Simulation summary

With r2SCAN, we obtain for Y4Ti3O12 (R-3) a bulk modulus of 178 GPa.
Calculations on Ir1 Li4 (#124) with r2SCAN+rVV10 yield a bulk modulus of 25 GPa.